Simulation summary

Formula & Case & Functional & Remark & Result \\
\hline
S at the Cu(111)/α-quartz SiO$_{2}$(0001) coincidence interface with O-terminated SiO$_{2}$ & A = 0.66 nm² per solute, coincidence lattice of 4:1 surface meshes, azimuthal rotation 0°, SiO$_{2}$ strained by 2.8% and 2.8% & RPBE & not checked against measurements; an idealized interface, with no sites tried inside the SiO2 & segregation energy at the most stable site, relative to a substitutional site in bulk Cu (negative = favorable segregation) -0.99 eV \\
monoclinic ZrO$_{2}$, space group P21/c, with Ga on 12.5% and Ta on 12.5% of cation sites & cell and ions relaxed to zero stress, single Zr$_{24}$Ga$_{4}$Ta$_{4}$O$_{64}$ SQS cell & LDA & not checked against measurements & one third of the trace of the optical dielectric tensor 5.35 \\
a-InGaZnO (In:Ga:Zn = 2:1:1) & Zn atom (bonded to 3 O; to 4 O without the defect; 2.99 Å from the defect) at interstitial H (charge +1; as a hydroxyl; nearest metals Zn at 2.3 Å, Ga at 2.4 Å, Zn at 2.9 Å, Zn at 3.0 Å and In at 3.0 Å) & r²SCAN & not checked against measurements; a learned potential made the glass; the structure isn't a minimum in HSE06; without the cell's charged background, about 0.2 eV higher per unit of positive charge; with the core hole its sign may differ & initial-state ΔBE(Zn 1s) vs. the Zn mean in the defect-free film 0.58 eV; Zn 1s binding energy shift in the initial-state approximation, relative to the same atom without the defect 0.51 eV \\
monoclinic (P21/c) Hf$_{0.5}$Zr$_{0.5}$O$_{2}$ where La and Ga occupy 3.12% and 3.12% of the cation sites and compensating vacancies occupy 1.56% of the O sites & cell and ions relaxed to zero stress, single Hf$_{15}$Zr$_{15}$LaGaO$_{63}$ SQS cell & r2SCAN+rVV10 & not checked against measurements & calculated band-gap energy (counting any defect levels) 3.95 eV \\
SnF4(001) & reaction Sn* + F* + Ga(NMe2)3(g) → Sn(NMe2)* + GaF(NMe2)2(g) at a top Sn atom (originally bonded to 6 F), 1.65 nm² cell & HSE06-D3(BJ)//r2SCAN+rVV10 & not checked against measurements & ΔE$_{uptake}$ of the ligand -0.74 eV \\
tungsten & - & RPBE + Boltzmann transport with electron-phonon scattering & - & resistivity due to electron-phonon scattering at 295 K 5.54 μΩ-cm; phonon-limited electron mean free path at 295 K, calculated as ρλ divided by the phonon-limited resistivity 15.7 nm \\
w-GaN & biaxially strained (-2%) (0001) film, monodomain state & r²SCAN & not checked against measurements & d33,f (clamped film, out-of-plane) 1.17 pm/V \\
adsorbate-free TiN(100) & ordered monolayer of the phosphonic acid C6H7O3P (R-PO(OH)2 → RPO3H* + ½ H2, R = phenyl) & optB88-vdW on rev-vdW-DF2 geometries & not checked against measurements; a small difference, which magnifies errors & energy change per molecule added on taking the packing density from 3.20 to 3.74 per nm² (negative if energy is released) -4.5 eV; energy change per molecule added on taking the packing density from 3.74 to 4.48 per nm² (negative if energy is released) -3.1 eV \\
AlMe2Cl adsorbed on bare Nb(110) & coverage 0.81 per nm², intact & vdW-DF2 & the same calculation in r2SCAN+rVV10 missed its lab check; at best metastable, as a reacted form is lower in r2SCAN+rVV10 & E$_{ad}$ with ½ E([AlMe2Cl]2) as the gas-phase reference -0.72 eV \\
clean (100) surface of silicon with p(2×2) ordering of buckled dimers & S atom (in FS; bonded to F, and to Si of the surface) of reacted SF4 (split into FS (on Si) and 3 × F (on Si)), areal coverage of 0.85 per square nanometer & HSE06 ΔSCF on r2SCAN+rVV10 geometries & not checked against measurements; other products may be lower; less sure, as electrons probably drifted into a level that the hole pulls down & S 2p3/2 core-level shift with respect to S bound to 4 F atoms in gaseous SF$_{4}$ -9.55 eV \\
a free-standing (010) film of 6 cation layers cut from monoclinic (P21/c) ZrO2 & with 2 NH3 taken up on each face per 27 Å² cell & r2SCAN+rVV10 & not checked against measurements & surface energy γ (mean of both faces, relative to the crystal and free NH3 at 0 K) 0.68 J m⁻²; E − E$_{ref}$ (ref.: bulk monoclinic P21/c with isolated NH$_{3}$ at 0 K) 189.4 meV per cation; adsorption energy per NH$_{3}$ relative to the bare film (negative if favorable) -0.772 eV \\
a-InGaZnO (In:Ga:Zn = 3:1:1) & O atom (bonded to 4 In; 3.91 Å from the defect) at interstitial H (charge +1; as a hydroxyl; nearest metals In at 2.4 Å, In at 2.5 Å, In at 2.6 Å, Ga at 3.1 Å and In at 3.1 Å) & r²SCAN & not checked against measurements; a learned potential made the glass; without the cell's charged background, about 0.2 eV higher per unit of positive charge; with the core hole its sign may differ & initial-state ΔBE(O 1s) vs. the O mean in the defect-free film 0.03 eV; O 1s binding energy shift in the initial-state approximation, relative to the same atom without the defect 0.11 eV \\